Calculations on Y6Si2TeSe3 (C2/m) with r2SCAN+rVV10 yield a reflectance at 450 nm of 31 %, a reflectance at 550 nm of 30 %, a reflectance at 633 nm of 34 % and a reflectance at 650 nm of 35 %. Calculations on the copper zirconium tin sulfide CuZrSnS4 (Imma, orthorhombic) with HSE06 yield a computed E_gap of 0.00 eV. With r2SCAN+rVV10 shifted to the HSE06 gap, we obtain for C12H23PSe (P-1, triclinic) a direct absorption onset at α = 1 μm⁻¹ of 5.20 eV, a computed blueshift of the absorption onset from the bandgap of 0.12 eV, a direct absorption onset at α = 10 μm⁻¹ of 5.85 eV, a 589 nm absorption coefficient due to k-conserving transitions of 0.00 per μm and a η_max of an ideal 0.5 μm thick solar cell (direct transitions only) of 0.0 %. Calculations on the Fe-Ni compound Fe2Ni3 (R-3m, rhombohedral) with r2SCAN yield a bulk modulus K of 195 GPa. With HSE06, we obtain for Cl4 O1 U1 (I4/m, tetragonal) a computed smallest direct gap of 3.03 eV, a computed band-gap energy (incl. SOC) of 2.57 eV and a computed minimum direct band gap with spin-orbit coupling of 2.77 eV. With r2SCAN, we obtain for LaIrGa2 (P21/m) a La-5d N(EF) per eV per La atom of 0.77, a La-4f N(EF) per eV per La atom of 0.078, an Ir-5d N(EF) per eV per Ir atom of 0.43, a Ga-4s N(EF) per eV per Ga atom of 0.060 and a Ga-4p N(EF) per eV per Ga atom of 0.40. Calculations on the rubidium zirconium sulfide Rb4ZrS4 (P42/nmc, tetragonal) with HSE06 yield a computed smallest direct gap of 4.15 eV and a computed band-gap energy (incl. SOC) of 4.13 eV. With r2SCAN, we obtain for the Y-Ir-Au compound Y4Ir2Au (R-3m, rhombohedral) a plasma frequency of 4.27 eV, an rms electron group velocity at EF of 5.61 ×10⁵ m/s, a ρλ of 15.7 ×10⁻¹⁶ Ω m², a smallest intraband plasma frequency of 4.04 eV, a maximum Drude plasma frequency of 4.38 eV and an electrical resistivity times electron mean free path (ρ·λ) for transport along the best axis of 15.0 ×10⁻¹⁶ Ω m². Calculations on RbNa2AcCl6 (R3) with r2SCAN+rVV10 yield a Na–Cl nearest-neighbor distance of 2.72 angstrom, an Ac–Cl nearest-neighbor distance of 2.90 angstrom and a Rb–Cl nearest-neighbor distance of 3.18 angstrom. Calculations on the neodymium antimonide Nd5Sb3 (P63/mcm, hexagonal) with r2SCAN+rVV10 yield a λ at the reflectance dip of 520 nm and a reflectivity at the bottom of the spectral dip of 34 %. Calculations on La2Pd3AgGa4 (P-4m2) with r2SCAN yield a lanthanum electric field gradient (Vzz) of 5.09 ×10²¹ V/m², an EFG asymmetry parameter η at the La site of 0.02, an absolute value of the nuclear quadrupole coupling constant of lanthanum of 25.3 MHz, a highest La NQR frequency of 5.43 MHz, a silver electric field gradient (Vzz) of 3.29 ×10²¹ V/m² and an EFG asymmetry parameter η at the Ag site of 0.00. Calculations on the potassium silver zirconium sulfide K2Ag2ZrS4 (C222, orthorhombic) with r2SCAN+rVV10 yield an electron DOS effective mass of 0.44 m0, a 300 K effective density of conduction-band states NC of 7.4e+18 cm⁻³, an energy separation to the next conduction band of 0.69 eV, a hole effective mass of 0.94 m0, a m*_DOS,h of 2.6 m0 and an effective valence band density of states (300 K) of 1.1e+20 cm⁻³. Calculations on C8H4N2S2 (P21/c, monoclinic) with r2SCAN+rVV10 yield an electron effective mass me* along the b direction of 4.3 m0, an electron mass 23° off the [101] direction of 9.4 m0 and an electron mass 13° off the [10−1] direction of 27 m0. With r2SCAN, we obtain for the niobium molybdenum tin carbide Nb4Mo2Sn3C3 (C2/c, monoclinic) a maximum ρλ over the transport axes of 26.1 ×10⁻¹⁶ Ω m². With r2SCAN + spin-orbit coupling, we obtain for Al1 C1 O1 Sc1 (P63mc, hexagonal) a valence-band spin splitting of 0.00 meV and a magnitude of the conduction-band spin splitting of 0.00 meV. With r2SCAN, we obtain for austenitic Ni2MnGa an abs. cross section per particle volume (small sphere in water, 400–700 nm) of 20 μm²/μm³ and an abs. cross section per particle volume (small sphere in water, 700–1350 nm) of 9.5 μm²/μm³.